First-principles data

At the HSE level, the Kᵢ defect in Si₂ON₂ [Cmc2₁] (remark: a lower state may be missing; the carriers may be the host's own; a further charge may be stable; this method missed its lab check) shows an only stable charge state of 1 e. According to PBEsol + Boltzmann transport, Ni₃Mg₂P [R3̄m] (remark: the same calculation in r2SCAN missed its lab check) has an a-axis electron mean free path at 295 K, ρλ/ρph of 6.52 nm, an electron mean free path λ along c at 295 K, from the ρλ product and the phonon-limited resistivity of 6.74 nm, a current-weighted electron mean free path along the a axis at 295 K of 7.62 nm and a current-weighted electron MFP along c at 295 K of 7.25 nm. At the HSE level, a peroxo species hosting self-trapped holes (charge state +2) in amorphous In-Ga-Zn-O (cation composition 1:1:2) (on atoms within a few Å of an O site at the top of the valence band, originally bonded to Ga at 1.84 Å, Zn at 1.91 Å, Zn at 1.97 Å) (remark: a learned potential made the glass; not checked against measurements, and a related check on crystals missed; a single hole may be bound too weakly; one site in one model) shows an effective U of the defect of -0.71 eV. According to DD-PBE0 on HSE06 geometries, the Nᵢ–Al_Ga complex in alpha-GaN (charge +1, spin 1, about Cs symmetry, nucleus: Ga with 4 N at 1.90 to 1.96 Å, 1.96 Å from the atom with the most spin, mean of 2 alike) (remark: the isotropic part lacks core polarization) has a ⁶⁹Ga isotropic hyperfine coupling of 42.0 MHz and a dipolar hyperfine coupling T(⁶⁹Ga) (A∥ = A_iso + 2T) of 11.2 MHz. According to rev-vdW-DF2, SiHI adsorbed on the (110) facet of tetragonal-phase MoSi₂ terminated by molybdenum and silicon (remark: some starts fell apart, so it may be short-lived) has a minimum Si(ads)-Si(surf) bond distance of 2.32 Å, a minimum bond length from adsorbed-species silicon to surface molybdenum of 2.49 Å, a minimum bond length from adsorbed-species iodine to surface molybdenum of 2.89 Å, a Si-H bond length of the adsorbed species of 1.51 Å and a Si-I bond length of the adsorbed species of 2.83 Å. According to r2SCAN molecular dynamics, one impact of a neutral 12 eV He atom on pristine Si(100) in the p(2×2) asymmetric-dimer structure (incident along the normal, on a line that passes 1.79 Å from Si at the top and 0.84 Å from Si 1.4 Å below the top, slab at 0 K, depths below the host's highest atom, negative above it) (remark: one trajectory, not a mean) has an instantaneous depth of the bombarding particle 18.8 fs into the trajectory of 1.19 Å, an instantaneous depth of the bombarding particle 22.6 fs into the trajectory of 1.40 Å, an instantaneous depth of the bombarding particle 28.7 fs into the trajectory of 1.15 Å, an instantaneous depth of the bombarding particle 35.2 fs into the trajectory of 0.28 Å, an instantaneous depth of the bombarding particle 41.9 fs into the trajectory of -0.91 Å and an instantaneous depth of the bombarding particle 48.2 fs into the trajectory of -2.10 Å. According to ωB97M-V//r2SCAN+rVV10, AlMe2Cl adsorbed on hydroxylated β-Ga2O3(010), with 5.8 terminal OH and 5.8 bridging OH per nm² (coverage 0.73 per nm², intact) (remark: not checked against measurements; counts from the monomer, though the vapour can be largely dimers) has an adsorption energy, defined as E(adsorbate/surface) − E(surface) − E(free adsorbate) of -2.02 eV. At the ωB97M-V//ωB97X-D3(BJ) level, the gas-phase dissociative electron attachment e⁻ + InMe2(OSiMe3) → InMe(OSiMe3) + CH3⁻ (remark: not checked against measurements) shows a thermochemical threshold at 0 K of 2.64 eV. According to GGA-PBEsol, graphene with an adsorbed Cu_3 cluster (unreacted with the surface) (remark: the same calculation in r2SCAN+rVV10 missed its lab check) has an energy of the heaped or upright form less the flat-lying form of -0.58 eV. According to r²SCAN, an O atom (bonded to 2 In and 1 Ga; 2.95 Å from the defect) at interstitial H (charge -1; as a hydroxyl; nearest metals Ga at 2.4 Å, Zn at 2.7 Å, In at 2.7 Å, In at 2.9 Å and Ga at 2.9 Å) in low-density a-InGaZnO₄ (ρ = 4.75 g/cm³) (remark: such values missed their lab check; a learned potential made the glass; it may ionize in a larger cell; metals trap two of the electrons, and in HSE06 such forms are almost never as stable as charge +1; the sign means little, as η is near 1) has a ¹⁷O quadrupole coupling C_Q (eQV_zz/h) of -4.30 MHz and a quadrupole asymmetry parameter η of 0.99. According to RPBE, the W(110)/TaSi₂(0001) contact (bcc W, C40 TaSi₂) (listed from the bottom up, matched at 11:4 surface cells, strained by up to 1.9%, each crystal's close-packed rows turned from the last one's by 11°) (remark: the same calculation in r2SCAN missed its lab check; an idealized interface) has a W/TaSi₂ work of adhesion, W lower and TaSi₂ upper of 4.04 J/m². According to PBEsol ΔSCF on r2SCAN+rVV10 geometries, a Br atom (in BrSi; bonded to Si) of reacted SiBr4 (split into BrSi (on Rh) and 3 × Br (on Rh)) on bare Rh(111) (coverage 1.01 per nm²) (remark: its lab check passed, but had no case like this; other products may be lower) has a Br 3d5/2 core-level binding energy (CLBE, Fermi-level reference, aligned to one measured peak) of 69.36 eV.